First-principles data

With time-dependent LDA, we obtain for trigonal Ba2N (P-31m, #162) a main peak of electron energy loss by TDDFT of 26.0 eV.

With HSE06, we obtain for monoclinic RbGeICl2 (Cm, #8) a calculated least direct gap of 1.38 eV.

Calculations on LiCa2Ga (Fm-3m) with PBEsol yield a volume of 25.3 Å³ per atom.

Calculations on orthorhombic Na2Pd3O4 (Immm, #71) with r²SCAN yield a mean electron effective mass of 2.14 electron masses.